Q: What does r2SCAN give for Pb3Sn3SeS5 (Cm) (+1.5% (100) biaxial strain)?
A: The energy relative to the unstrained cell is 1.871 meV/atom and the mean in-plane stress, positive in tension is 0.688 GPa.

Task: estimate the MACE-MPA-0 (machine-learned potential) result for Ga2AlN2P (Imm2) (+1.5% biaxial strain in the (100) plane).
Answer: energy relative to the unstrained cell 4.244 meV/atom and mean in-plane stress, positive in tension 3.195 GPa

Q: What does HSE06 give for HfTe (I41md) (+4.5% shear strain between [110] and [001])?
A: The energy relative to the unstrained cell is 7.708 meV/atom and the shear stress is 2.535 GPa.

Task: estimate the PET-OMAD-S (machine-learned potential) result for Li3Ti3Ir3SnSi2 (Imm2) (+2.25% (100) biaxial strain).
Answer: energy relative to the unstrained cell 12.47 meV/atom and mean in-plane stress, positive in tension 6.196 GPa

Q: What does PBEsol give for gamma-CsPbI3 (uniaxial strain ε = -1.6% along [100])?
A: The energy relative to the unstrained cell is 0.336 meV/atom and the uniaxial stress, positive in tension is -0.161 GPa.

Q: What does r2SCAN give for GaN (uniaxial strain ε = -1.2% along [1-100])?
A: The energy relative to the unstrained cell is 1.575 meV/atom and the uniaxial stress, positive in tension is -3.628 GPa.

Task: estimate the PET-OMat-S (machine-learned potential) result for YPdP (P63/mmc) (under biaxial strain of +3% in the (0001) plane, other dimensions fixed).
Answer: energy relative to the unstrained cell 31.09 meV/atom and mean in-plane stress, positive in tension 8.119 GPa

Q: What does MACE-MPA-0+D3(BJ) (machine-learned potential) give for β-GaS (uniaxial strain ε = -2.25% along [0001])?
A: The energy relative to the unstrained cell is 1.216 meV/atom and the uniaxial stress, positive in tension is -0.879 GPa.

Task: estimate the BEEF-vdW result for BiSAt (P21/m) (uniaxial strain ε = +1.5% along [100]).
Answer: energy relative to the unstrained cell 0.124 meV/atom and uniaxial stress, positive in tension 0.092 GPa

Q: What does MACE-MPA-0+D3(BJ) (machine-learned potential) give for BaZnO2 (P3121) (-3.6% uniaxial strain along [0001], other dimensions held)?
A: The energy relative to the unstrained cell is 8.942 meV/atom and the uniaxial stress, positive in tension is -4.784 GPa.

Task: estimate the rigid-ion Morse (force field) result for ilmenite-type MgGeO3 (R-3) (+1.5% biaxial strain in the (10-10) plane).
Answer: energy relative to the unstrained cell 4.729 meV/atom and mean in-plane stress, positive in tension 4.908 GPa

Q: What does MACE-MPA-0 (machine-learned potential) give for K2ScSbTe3S (Pm) (uniaxial strain ∥ [001]: +2.4%, transverse dimensions constant)?
A: The energy relative to the unstrained cell is 2.760 meV/atom and the uniaxial stress, positive in tension is 1.102 GPa.